Simulation summary

- one Cl atom replacing one O atom in a-InGaZnO4, O site with Zn–O = 1.91 Å and In–O = 2.16, 2.16, 2.29 Å before defect formation: HSE06 (remark: a learned potential made the glass; not checked against measurements; one site in one model; one of its charges may have a lower form) transition level below conduction band (+1/-1) -1.01 eV